Simulation summary

Formula & Symmetry & System & Functional & Remark & Result \\
\hline
LiLuNiSi & F-43m & - & HSE06 & - & formation enthalpy -0.60 eV/atom \\
Ag₂MgSiTe₄ & I4̄, No. 82 & - & r²SCAN & - & orientationally averaged effective hole mass (harmonic average) 0.355 m_0 \\
Sc5RhZn4 & P4/mmm & - & HSE06 & - & mean density of states in a window of roughly ±0.2 eV centred on E$_F$ 0.454 states/eV per atom \\
Mg$_3$Sn$_4$GeO$_8$ & Pm & at 6 GPa & HSE06 & - & calculated band gap 0.98 eV \\
YNi3B2 & P6/mmm & on the lattice of YRh3B2 & HSE06 & - & mean density of states in a window of roughly ±0.2 eV centred on E$_F$ 0.344 states/eV per atom; spin polarization ratio near the Fermi energy 9.54 %; largest local spin magnetic moment μ$_{spin}$ 0.102 μ_B \\
CrV$_2$WN$_4$ & P3m1 & P3m1 order with 14% unlike pairs & r²SCAN & - & formation enthalpy -0.87 eV/atom \\
Ni$_6$AgAu & P4/mmm & no spin & PBEsol & - & cell parameter a 3.631 Å; cell length c 7.256 Å; ρ 11.41 g/cm^3; mean NN distance 2.564 Å \\
ZrNi2 & Fd-3m & - & BLYP & doubtful: it includes the strain energy of another functional's geometry & formation enthalpy -0.40 eV/atom \\